Calculated properties

W2Rh (I4/mmm) by DFT-r2SCAN => reflectance at 450 nm 64 %, reflectance at 550 nm 60 %, reflectance at 633 nm 62 %, reflectance at 650 nm 62 %
ScNbRu2 (Pmma) by DFT-r2SCAN => reflectance at 450 nm 56 %, reflectance at 550 nm 57 %, reflectance at 633 nm 58 %, reflectance at 650 nm 58 %
Ca8P5Se (I-4) by DFT-r2SCAN => reflectance at 450 nm 35 %, reflectance at 550 nm 24 %, reflectance at 633 nm 20 %, reflectance at 650 nm 20 %
SrNi₂Cu (No. 160) by DFT-r2SCAN => reflectance at 450 nm 53 %, reflectance at 550 nm 54 %, reflectance at 633 nm 53 %, reflectance at 650 nm 53 %